Compound & Space group & Functional & Result \\
\hline
Bi₂HoO₄Cl & P4/mmm & r²SCAN & per-atom electron population of the occupied O(2p) states 5.0; centroid of the occupied O 2p PDOS (E_VBM = 0) -2.31 eV; per-atom electron population of the occupied Cl(3p) states 5.6; centroid of the occupied Cl 3p PDOS (E_VBM = 0) -2.01 eV \\
Ba3TeS2 & P-3m1 & r2SCAN+rVV10 & per-atom electron population of the occupied Ba(5p) states 6.0; centroid of the occupied Ba 5p PDOS (E_VBM = 0) -12.37 eV; per-atom electron population of the occupied Te(5s) states 1.8; centroid of the occupied Te 5s PDOS (E_VBM = 0) -9.13 eV; per-atom electron population of the occupied Te(5p) states 5.4; centroid of the occupied Te 5p PDOS (E_VBM = 0) -0.84 eV \\
In₃CuPd₂Mg₃ & P6̄2m & r²SCAN & per-atom electron population of the occupied In(5p) states 2.7; centre of gravity of the occupied In 5p states with respect to the Fermi energy -3.14 eV \\
In₂HgCu₂S₅ & Cm & r²SCAN & per-atom electron population of the occupied Cu(3d) states 9.7; centre of gravity of the occupied Cu 3d states with respect to the Fermi energy -1.85 eV; per-atom electron population of the occupied Hg(5d) states 9.9; centre of gravity of the occupied Hg 5d states with respect to the Fermi energy -7.45 eV; per-atom electron population of the occupied In(5s) states 1.0; centre of gravity of the occupied In 5s states with respect to the Fermi energy -7.40 eV \\
BaSrAs3 & Cmmm & r2SCAN+rVV10 & per-atom electron population of the occupied Ba(5p) states 6.0; centre of gravity of the occupied Ba 5p states with respect to the Fermi energy -14.00 eV; per-atom electron population of the occupied As(4s) states 1.8; centre of gravity of the occupied As 4s states with respect to the Fermi energy -10.87 eV; per-atom electron population of the occupied As(4p) states 4.0; centre of gravity of the occupied As 4p states with respect to the Fermi energy -3.00 eV \\
TaMnSr₂O₆ & C2/m & r2SCAN+U & per-atom electron population of the occupied Mn(3d) states 4.9; centroid of the occupied Mn 3d PDOS (E_VBM = 0) -3.97 eV; per-atom electron population of the occupied Ta(5d) states 2.4; centroid of the occupied Ta 5d PDOS (E_VBM = 0) -4.85 eV; per-atom electron population of the occupied O(2p) states 5.1; centroid of the occupied O 2p PDOS (E_VBM = 0) -3.39 eV \\
C11H8ClN5O7 & P-1 & r2SCAN+rVV10 & per-atom electron population of the occupied C(2p) states 2.5; centroid of the occupied C 2p PDOS (E_VBM = 0) -5.46 eV; per-atom electron population of the occupied H(1s) states 0.6; centroid of the occupied H 1s PDOS (E_VBM = 0) -6.78 eV; per-atom electron population of the occupied O(2p) states 4.4; centroid of the occupied O 2p PDOS (E_VBM = 0) -3.90 eV \\
Mn₂CeLaSb₂O₂ & P4mm & r²SCAN & per-atom electron population of the occupied Sb(5p) states 4.2; centroid of the occupied Sb 5p PDOS (E_VBM = 0) -2.89 eV; per-atom electron population of the occupied O(2p) states 4.7; centroid of the occupied O 2p PDOS (E_VBM = 0) -4.59 eV \\
In₂Pd₂MgLi₂ & R3̄m & r²SCAN & per-atom electron population of the occupied Pd(4d) states 9.5; centre of gravity of the occupied Pd 4d states with respect to the Fermi energy -3.15 eV; per-atom electron population of the occupied In(5s) states 1.3; centre of gravity of the occupied In 5s states with respect to the Fermi energy -5.82 eV; per-atom electron population of the occupied In(5p) states 2.6; centre of gravity of the occupied In 5p states with respect to the Fermi energy -2.56 eV \\
Ga₂Cu₃Pd₄ & P3̄m1 & r²SCAN & per-atom electron population of the occupied Ga(4p) states 2.3; centre of gravity of the occupied Ga 4p states with respect to the Fermi energy -4.15 eV \\
IrRh₅Ta₆ & Immm & r²SCAN & per-atom electron population of the occupied Ta(5d) states 3.9; centre of gravity of the occupied Ta 5d states with respect to the Fermi energy -2.70 eV; per-atom electron population of the occupied Rh(4d) states 8.2; centre of gravity of the occupied Rh 4d states with respect to the Fermi energy -3.14 eV; per-atom electron population of the occupied Ir(5d) states 7.9; centre of gravity of the occupied Ir 5d states with respect to the Fermi energy -3.50 eV \\
Cd₂La₂AsPO₂ & P4mm & r²SCAN & per-atom electron population of the occupied La(5d) states 1.3; centroid of the occupied La 5d PDOS (E_VBM = 0) -3.85 eV; per-atom electron population of the occupied La(4f) states 0.2; centroid of the occupied La 4f PDOS (E_VBM = 0) -2.94 eV; per-atom electron population of the occupied Cd(4d) states 10; centroid of the occupied Cd 4d PDOS (E_VBM = 0) -9.05 eV \\
FeNb₄Ge₃ & I4/mcm & r²SCAN & per-atom electron population of the occupied Nb(4d) states 4.4; centre of gravity of the occupied Nb 4d states with respect to the Fermi energy -2.47 eV; per-atom electron population of the occupied Fe(3d) states 6.7; centre of gravity of the occupied Fe 3d states with respect to the Fermi energy -3.00 eV; per-atom electron population of the occupied Ge(4s) states 1.2; centre of gravity of the occupied Ge 4s states with respect to the Fermi energy -9.72 eV \\
BaCeZn2Si2 & P-3m1 & r²SCAN & per-atom electron population of the occupied Zn(3d) states 9.9; centre of gravity of the occupied Zn 3d states with respect to the Fermi energy -7.57 eV; per-atom electron population of the occupied Si(3p) states 3.8; centre of gravity of the occupied Si 3p states with respect to the Fermi energy -2.20 eV \\
CrMgSi₂O₆ & C2/c & r2SCAN+U & per-atom electron population of the occupied Cr(3d) states 4.4; centroid of the occupied Cr 3d PDOS (E_VBM = 0) -1.52 eV; per-atom electron population of the occupied Si(3p) states 0.9; centroid of the occupied Si 3p PDOS (E_VBM = 0) -7.07 eV; per-atom electron population of the occupied O(2p) states 5.2; centroid of the occupied O 2p PDOS (E_VBM = 0) -5.29 eV \\
GaAu₅Sb & P4/mmm & r²SCAN & per-atom electron population of the occupied Sb(5s) states 1.9; centre of gravity of the occupied Sb 5s states with respect to the Fermi energy -9.38 eV; per-atom electron population of the occupied Sb(5p) states 3.4; centre of gravity of the occupied Sb 5p states with respect to the Fermi energy -3.81 eV \\
Al₅Co₂Sr & Immm & r²SCAN & per-atom electron population of the occupied Co(3d) states 8.1; centre of gravity of the occupied Co 3d states with respect to the Fermi energy -1.60 eV; per-atom electron population of the occupied Al(3p) states 2.3; centre of gravity of the occupied Al 3p states with respect to the Fermi energy -3.08 eV \\
FeSn₂V₃P₆O₂₄ & P1 & r2SCAN+U & per-atom electron population of the occupied Fe(3d) states 5.6; centroid of the occupied Fe 3d PDOS (E_VBM = 0) -7.12 eV; per-atom electron population of the occupied Sn(5s) states 1.8; centroid of the occupied Sn 5s PDOS (E_VBM = 0) -4.12 eV; per-atom electron population of the occupied Sn(5p) states 0.9; centroid of the occupied Sn 5p PDOS (E_VBM = 0) -4.27 eV \\
MnSrGe₃ & P6₃/mmc & r²SCAN & per-atom electron population of the occupied Mn(3d) states 5.8; centre of gravity of the occupied Mn 3d states with respect to the Fermi energy -2.59 eV; per-atom electron population of the occupied Ge(4s) states 1.5; centre of gravity of the occupied Ge 4s states with respect to the Fermi energy -8.59 eV; per-atom electron population of the occupied Ge(4p) states 3.1; centre of gravity of the occupied Ge 4p states with respect to the Fermi energy -2.90 eV \\
RbCuScSe3 & Cmcm & r2SCAN+rVV10 & per-atom electron population of the occupied Rb(4p) states 6.0; centre of gravity of the occupied Rb 4p states with respect to the Fermi energy -10.57 eV; per-atom electron population of the occupied Cu(3d) states 9.6; centre of gravity of the occupied Cu 3d states with respect to the Fermi energy -2.28 eV; per-atom electron population of the occupied Sc(3d) states 1.7; per-atom electron population of the occupied Se(4p) states 4.8 \\
Zn₁₁AgSr & C2/m & r²SCAN & per-atom electron population of the occupied Ag(4d) states 9.8; centre of gravity of the occupied Ag 4d states with respect to the Fermi energy -5.54 eV; per-atom electron population of the occupied Zn(3d) states 10; centre of gravity of the occupied Zn 3d states with respect to the Fermi energy -7.61 eV \\
CrPdTe₆ & P1̄ & r2SCAN+rVV10 & per-atom electron population of the occupied Te(5p) states 4.1; centre of gravity of the occupied Te 5p states with respect to the Fermi energy -3.24 eV \\
ScPd6In5 & Cmmm & r²SCAN & per-atom electron population of the occupied In(5p) states 2.2; centre of gravity of the occupied In 5p states with respect to the Fermi energy -3.67 eV \\
HgC₃NH₄Cl₂ & P1̄ & r2SCAN+rVV10 & per-atom electron population of the occupied C(2p) states 2.9; centroid of the occupied C 2p PDOS (E_VBM = 0) -4.84 eV; per-atom electron population of the occupied Cl(3p) states 5.6; centroid of the occupied Cl 3p PDOS (E_VBM = 0) -1.85 eV \\